Calculations on a sheet of PbBr2 with DFT-LDA yield an electron affinity of 4.45 eV.
With GGA-PBEsol, we obtain for Zr₂AgCuSi₄ (P4̄m2) (uniaxial strain ∥ [110]: -0.5%) a mean transverse strain of 0.123 %.
Calculations on an ultrathin sheet of VTe₂ with GGA-PBE (remark: doubtful) yield a density of states within about 0.2 eV of the Fermi level of 0.601 states/eV per atom and a spin polarisation near the Fermi level of 5.97 %.
With GGA-PBE, we obtain for Pb2SnTiO6 (P4mm) a theoretical band gap of 2.05 eV.